Simulation summary

r2SCAN+rVV10 predicts that the 121Sb Mössbauer spectrum of SrCaAu2Sb2 (P-3m1) has an antimony isomer shift referenced to InSb of 1.47 mm/s, an e²qQ for Sb of 9.11 mm/s, an electric field gradient (EFG) V_zz at antimony nuclei of -20.8 ×10²¹ V/m² and a Sb quadrupolar asymmetry parameter η_Q of 0.00. r2SCAN+rVV10 gives 121Sb Mössbauer spectroscopy of tetragonal In12Bi3Sb (P4/mmm) an antimony isomer shift referenced to InSb of -2.86 mm/s, an e²qQ for Sb of -0.99 mm/s, an electric field gradient (EFG) V_zz at antimony nuclei of 2.25 ×10²¹ V/m² and a Sb quadrupolar asymmetry parameter η_Q of 0.00. r²SCAN gives 121Sb Mössbauer spectroscopy of cubic PdSnSb (F-43m) an antimony isomer shift referenced to InSb of -2.14 mm/s and an e²qQ for Sb of 0.00 mm/s. r2SCAN+rVV10 gives 121Sb Mössbauer spectroscopy of hexagonal BaSnSb (P-6m2) an antimony isomer shift referenced to InSb of -1.60 mm/s, an e²qQ for Sb of 9.91 mm/s, an electric field gradient (EFG) V_zz at antimony nuclei of -22.6 ×10²¹ V/m² and a Sb quadrupolar asymmetry parameter η_Q of 0.00. r2SCAN+rVV10 gives 121Sb Mössbauer spectroscopy of trigonal In3SbTe2 (IST) (P-3m1) an antimony isomer shift referenced to InSb of -0.61 mm/s and an e²qQ for Sb of -0.36 mm/s. r2SCAN+rVV10 gives 121Sb Mössbauer spectroscopy of monoclinic La6SbAs2P3 (C2/m) an antimony isomer shift referenced to InSb of 0.91 mm/s, an e²qQ for Sb of -0.48 mm/s, an electric field gradient (EFG) V_zz at antimony nuclei of 1.08 ×10²¹ V/m² and a Sb quadrupolar asymmetry parameter η_Q of 0.45. r2SCAN+rVV10 predicts that 121Sb Mössbauer spectroscopy of rhombohedral InSbTe2 (R3m) has an antimony isomer shift referenced to InSb of -6.32 mm/s, an e²qQ for Sb of -0.19 mm/s, an electric field gradient (EFG) V_zz at antimony nuclei of 0.42 ×10²¹ V/m² and a Sb quadrupolar asymmetry parameter η_Q of 0.00. r²SCAN gives the 121Sb Mössbauer spectrum of Sc2Ti2SbAs (I4mm) an antimony isomer shift referenced to InSb of 2.13 mm/s, an e²qQ for Sb of -2.00 mm/s, an electric field gradient (EFG) V_zz at antimony nuclei of 4.56 ×10²¹ V/m² and a Sb quadrupolar asymmetry parameter η_Q of 0.12. r²SCAN predicts that 121Sb Mössbauer spectroscopy of orthorhombic RbBa2SbO5 (Immm) has an antimony isomer shift referenced to InSb of 7.36 mm/s, an e²qQ for Sb of -7.66 mm/s, an electric field gradient (EFG) V_zz at antimony nuclei of 17.5 ×10²¹ V/m² and a Sb quadrupolar asymmetry parameter η_Q of 0.29. r²SCAN gives 121Sb Mössbauer spectroscopy of orthorhombic Pd4AlSb (Pnma) an antimony isomer shift referenced to InSb of 0.93 mm/s, an e²qQ for Sb of -5.27 mm/s, an electric field gradient (EFG) V_zz at antimony nuclei of 12.0 ×10²¹ V/m² and a Sb quadrupolar asymmetry parameter η_Q of 0.44. r²SCAN predicts that 121Sb Mössbauer spectroscopy of trigonal Mn2NiSb6 (P-31m) has an antimony isomer shift referenced to InSb of -0.95 mm/s, an e²qQ for Sb of -6.97 mm/s, an electric field gradient (EFG) V_zz at antimony nuclei of 15.9 ×10²¹ V/m² and a Sb quadrupolar asymmetry parameter η_Q of 0.31. r2SCAN+rVV10 predicts that 121Sb Mössbauer spectroscopy of rhombohedral CuSbAsTe (R-3m) has an antimony isomer shift referenced to InSb of -3.06 mm/s, an e²qQ for Sb of 5.60 mm/s, an electric field gradient (EFG) V_zz at antimony nuclei of -12.8 ×10²¹ V/m² and a Sb quadrupolar asymmetry parameter η_Q of 0.00. r2SCAN+rVV10 predicts that 121Sb Mössbauer spectroscopy of rhombohedral Fr5CuSb2 (R-3m) has an antimony isomer shift referenced to InSb of 0.89 mm/s, an e²qQ for Sb of -0.06 mm/s, an electric field gradient (EFG) V_zz at antimony nuclei of 0.133 ×10²¹ V/m² and a Sb quadrupolar asymmetry parameter η_Q of 0.00. r2SCAN+rVV10 gives 121Sb Mössbauer spectroscopy of cubic SrEuAuSb (F-43m) an antimony isomer shift referenced to InSb of 0.87 mm/s and an e²qQ for Sb of 0.00 mm/s. r²SCAN predicts that 121Sb Mössbauer spectroscopy of orthorhombic La2Rh2Sb (Immm) has an antimony isomer shift referenced to InSb of 1.76 mm/s, an e²qQ for Sb of 7.61 mm/s, an electric field gradient (EFG) V_zz at antimony nuclei of -17.4 ×10²¹ V/m² and a Sb quadrupolar asymmetry parameter η_Q of 0.02. r²SCAN predicts that the 121Sb Mössbauer spectrum of CeIrSb (Pnma) has an antimony isomer shift referenced to InSb of 1.89 mm/s, an e²qQ for Sb of -2.68 mm/s, an electric field gradient (EFG) V_zz at antimony nuclei of 6.12 ×10²¹ V/m² and a Sb quadrupolar asymmetry parameter η_Q of 0.10. r²SCAN predicts that 121Sb Mössbauer spectroscopy of cubic Ti6AuSb (Pm-3) has an antimony isomer shift referenced to InSb of 2.74 mm/s, an e²qQ for Sb of 0.05 mm/s, an electric field gradient (EFG) V_zz at antimony nuclei of -0.116 ×10²¹ V/m² and a Sb quadrupolar asymmetry parameter η_Q of 0.00. r²SCAN gives 121Sb Mössbauer spectroscopy of rhombohedral Ca2Au15Sb2 (R-3m) an antimony isomer shift referenced to InSb of -2.73 mm/s, an e²qQ for Sb of 0.80 mm/s, an electric field gradient (EFG) V_zz at antimony nuclei of -1.84 ×10²¹ V/m² and a Sb quadrupolar asymmetry parameter η_Q of 0.00. r²SCAN predicts that 121Sb Mössbauer spectroscopy of monoclinic MnNi4Sb (C2/m) has an antimony isomer shift referenced to InSb of 2.99 mm/s, an e²qQ for Sb of 2.02 mm/s, an electric field gradient (EFG) V_zz at antimony nuclei of -4.61 ×10²¹ V/m² and a Sb quadrupolar asymmetry parameter η_Q of 0.71. r²SCAN predicts that the 121Sb Mössbauer spectrum of Li2Fe3SbO8 (P63mc) has an antimony isomer shift referenced to InSb of 7.47 mm/s, an e²qQ for Sb of 0.56 mm/s, an electric field gradient (EFG) V_zz at antimony nuclei of -1.28 ×10²¹ V/m² and a Sb quadrupolar asymmetry parameter η_Q of 0.57. r²SCAN predicts that 121Sb Mössbauer spectroscopy of tetragonal MnAu5Sb (P4/mmm) has an antimony isomer shift referenced to InSb of -2.31 mm/s, an e²qQ for Sb of -3.74 mm/s, an electric field gradient (EFG) V_zz at antimony nuclei of 8.53 ×10²¹ V/m² and a Sb quadrupolar asymmetry parameter η_Q of 0.07. r2SCAN+rVV10 gives 121Sb Mössbauer spectroscopy of trigonal BaYAu2Sb2 (P-3m1) an antimony isomer shift referenced to InSb of 1.30 mm/s, an e²qQ for Sb of 5.10 mm/s, an electric field gradient (EFG) V_zz at antimony nuclei of -11.6 ×10²¹ V/m² and a Sb quadrupolar asymmetry parameter η_Q of 0.00. r2SCAN+rVV10 gives 121Sb Mössbauer spectroscopy of rhombohedral BaSn2Sb2 (R-3m) an antimony isomer shift referenced to InSb of 0.16 mm/s, an e²qQ for Sb of 4.76 mm/s, an electric field gradient (EFG) V_zz at antimony nuclei of -10.9 ×10²¹ V/m² and a Sb quadrupolar asymmetry parameter η_Q of 0.00. r2SCAN+rVV10 gives the 121Sb Mössbauer spectrum of AuSbP2F12 (P21/c) an antimony isomer shift referenced to InSb of 9.91 mm/s, an e²qQ for Sb of -0.58 mm/s, an electric field gradient (EFG) V_zz at antimony nuclei of 1.33 ×10²¹ V/m² and a Sb quadrupolar asymmetry parameter η_Q of 0.85.